First-principles data

According to r2SCAN, the neutral V_Hf defect in HfTi3Zn4 (space group P4/mmm) (cell size N_atoms = 32) has a largest host-atom relaxation distance of 0.201 Å.